Calculated properties

| compound | symmetry | case | theory | result | measured |
|---|---|---|---|---|---|
| Nb2Pd | I4/mcm | lattice fixed to that of Nb2Ni | rMS-RPBEl | density of states within about 0.2 eV of the Fermi energy 0.998 states/eV per atom | - |
| TiPtSe4 | P-3m1 | - | LDA | density of states within about 0.2 eV of the Fermi energy 0.312 states/eV per atom | - |
| MgCoGe | P4/nmm | - | LDA | density of states within about 0.2 eV of the Fermi energy 0.625 states/eV per atom | - |
| L12 MnNi3 | Pm-3m | +2% uniaxial strain along [110], other dimensions held | rVV10+SOC | density of states within about 0.2 eV of the Fermi energy 1.043 states/eV per atom; maximum spin magnetic moment on a single atom 3.165 μB; magnitude of the largest atomic orbital magnetic moment 0.029 μB | unstrained MnNi3 (Pm-3m): ordered moment = 3.2 μB (for Mn, ordered alloy) |
| NbWTi2Si4 | Pmm2 | - | r2SCAN+D3(BJ)+SOC | density of states within about 0.2 eV of the Fermi energy 0.487 states/eV per atom | - |
| YPd2ZnGa2 | P-3m1 | - | PBEsol | density of states within about 0.2 eV of the Fermi energy 0.427 states/eV per atom; G_VRH 25.61 GPa; Hill Young's modulus EH 71.15 GPa; elastic stiffness c11 195.9 GPa; elastic stiffness c12 98.50 GPa; elastic stiffness c13 74.30 GPa | - |
| Cd2B | P-3m1 | lattice fixed to that of Mg2B | LDA | density of states within about 0.2 eV of the Fermi energy 0.296 states/eV per atom | - |
| Mo2GaC MAX phase | P63/mmc | -1% biaxial strain in the (0001) plane | r2SCAN | density of states within about 0.2 eV of the Fermi energy 0.520 states/eV per atom; E(ε) − E(0) 1.695 meV per atom; ⟨σ∥⟩ (tension positive) -2.263 GPa | - |
| yuanjiangite (AuSn) | - | uniaxial strain ∥ [11-20]: +0.5% | HSE06 | density of states within about 0.2 eV of the Fermi energy 0.305 states/eV per atom; ⟨vF⟩ 12.61 10⁵ m/s | - |
| HfTaN | Cmmm | lattice fixed to that of HfZrN | optB86b-vdW | density of states within about 0.2 eV of the Fermi energy 0.553 states/eV per atom | - |
| TiMoN2 | Amm2 | lattice fixed to that of WMoN2 | HSE06 | density of states within about 0.2 eV of the Fermi energy 0.088 states/eV per atom | - |
| Nb2Mn3Ge | R-3m | - | mBEEF | density of states within about 0.2 eV of the Fermi energy 0.844 states/eV per atom; near-EF spin polarization -19.89 %; maximum spin magnetic moment on a single atom 2.251 μB | - |
| Mg4Zn3Ga | P4/mmm | - | rVV10 | density of states within about 0.2 eV of the Fermi energy 0.325 states/eV per atom | - |
| YFeO3 | R-3c | - | r2SCAN+SOC | density of states within about 0.2 eV of the Fermi energy 0.130 states/eV per atom; maximum spin magnetic moment on a single atom 4.149 μB; magnitude of the largest atomic orbital magnetic moment 0.013 μB | - |
| Ba2NiAgN | P4/mmm | - | HSE06 | density of states within about 0.2 eV of the Fermi energy 0.387 states/eV per atom; G_VRH 26.96 GPa; Hill Young's modulus EH 69.39 GPa; elastic stiffness c11 91.88 GPa; elastic stiffness c12 22.47 GPa; elastic stiffness c13 28.88 GPa | - |
| Cu2P | Fm-3m | - | HSEsol | density of states within about 0.2 eV of the Fermi energy 0.308 states/eV per atom; ⟨vF⟩ 9.838 10⁵ m/s | - |